[GFN1-xTB (tight binding)] 4H-Ge, relaxed from P63/mmc: bulk modulus = 70 GPa; vs expt.: Ge (diamond, Fd-3m): bulk modulus = 75 GPa (300 K)